DFT results

Task: estimate the DFT (r2SCAN) result for beta-KSiH₃.
Answer: shear modulus 9 GPa and Young's modulus 23 GPa

Task: estimate the DFT (r2SCAN) result for LiCo₄Mn₅Si₁₀N₂₀ in No. 82.
Answer: shear modulus 101 GPa and Young's modulus 259 GPa

Q: What does r2SCAN+U give for NaLi₂MnAl₃O₇ in No. 160?
A: The shear modulus is 91 GPa and the Young's modulus is 225 GPa.

Q: What does r2SCAN+rVV10 give for Cu₃Cd₂Zn in No. 166?
A: The shear modulus is 42 GPa and the Young's modulus is 112 GPa.

Q: What does r2SCAN+rVV10 give for KNbSe₂ in No. 160?
A: The shear modulus is 42 GPa and the Young's modulus is 104 GPa.

Task: estimate the r2SCAN+U result for Th2Mo2O7 in Fd-3m.
Answer: shear modulus 90 GPa and Young's modulus 235 GPa

Q: What does DFT (r2SCAN) give for LuFe₂Ge₂ in No. 139?
A: The shear modulus is 55 GPa and the Young's modulus is 143 GPa.

Q: What does r2SCAN+U give for LiCuMn₂O₄ in No. 12?
A: The shear modulus is 53 GPa and the Young's modulus is 138 GPa.

Q: What does DFT (r2SCAN) give for MnCuBi in No. 129?
A: The shear modulus is 22 GPa and the Young's modulus is 58 GPa.

Task: estimate the DFT (r2SCAN) result for Hf2Ni3Cu4Cd2Zn in P63mc.
Answer: shear modulus 72 GPa and Young's modulus 187 GPa

Task: estimate the DFT (r2SCAN) result for B1 SrSe.
Answer: shear modulus 30 GPa and Young's modulus 74 GPa

Q: What does r2SCAN+D4 give for Bi₂ZnTiO₆ in No. 1?
A: The shear modulus is 29 GPa and the Young's modulus is 75 GPa.

Q: What does r2SCAN+rVV10 give for Ba2Zn2Be2Mn2As2Te5 in I-4m2?
A: The shear modulus is 29 GPa and the Young's modulus is 73 GPa.

Q: What does DFT (r2SCAN) give for Zn₃Fe₂Al₄Te₁₂ in No. 121?
A: The shear modulus is 19 GPa and the Young's modulus is 48 GPa.

Task: estimate the DFT (r2SCAN) result for Th₂TcAuSnTe in No. 160.
Answer: shear modulus 36 GPa and Young's modulus 97 GPa

Q: What does r2SCAN+rVV10 give for ZnSnSbAs in No. 160?
A: The shear modulus is 21 GPa and the Young's modulus is 56 GPa.

Q: What does DFT (r2SCAN) give for Bi₄O₇ in No. 63?
A: The shear modulus is 59 GPa and the Young's modulus is 152 GPa.

Task: estimate the DFT (r2SCAN) result for Na₄CuHgO₃ in No. 123.
Answer: shear modulus 17 GPa and Young's modulus 46 GPa

Task: estimate the DFT (r2SCAN) result for Pd₁₅P₂ in No. 148.
Answer: shear modulus 28 GPa and Young's modulus 80 GPa

Task: estimate the DFT (r2SCAN) result for Mn₃Fe₂Al₃ in No. 193.
Answer: shear modulus 68 GPa and Young's modulus 172 GPa

Task: estimate the r2SCAN+U result for HfVO₄ in No. 12.
Answer: shear modulus 53 GPa and Young's modulus 143 GPa

Task: estimate the r2SCAN+U+rVV10 result for CuSe₂O₅ in No. 15.
Answer: shear modulus 19 GPa and Young's modulus 47 GPa

Task: estimate the DFT (r2SCAN) result for Rh₂BeSi in No. 225.
Answer: shear modulus 121 GPa and Young's modulus 313 GPa

Task: estimate the DFT (r2SCAN) result for Ba₃Mg₄Cd₂Bi₆ in No. 12.
Answer: shear modulus 22 GPa and Young's modulus 55 GPa

Task: estimate the r2SCAN+U result for Mn₅Ga₂O₈ in No. 121.
Answer: shear modulus 25 GPa and Young's modulus 69 GPa

Q: What does DFT (r2SCAN) give for PbNiO₃ in No. 227?
A: The shear modulus is 58 GPa and the Young's modulus is 156 GPa.

Q: What does DFT (r2SCAN) give for Sc₃Ge in No. 82?
A: The shear modulus is 45 GPa and the Young's modulus is 113 GPa.

Task: estimate the DFT (r2SCAN) result for W3OsC2 in P-6m2.
Answer: shear modulus 225.2 GPa and Young's modulus 564 GPa

Q: What does r2SCAN+rVV10 give for alpha-MoO₃?
A: The shear modulus is 49 GPa and the Young's modulus is 116 GPa.

Q: What does r2SCAN+rVV10 give for FeRh₃Bi₁₂ in No. 148?
A: The shear modulus is 39 GPa and the Young's modulus is 99 GPa.

Task: estimate the DFT (r2SCAN) result for MnAl₂VS₅ in No. 6.
Answer: shear modulus 19 GPa and Young's modulus 47 GPa

Q: What does DFT (r2SCAN) give for ordered V₃As₀.₅P₀.₅ in No. 210?
A: The shear modulus is 128 GPa and the Young's modulus is 320 GPa.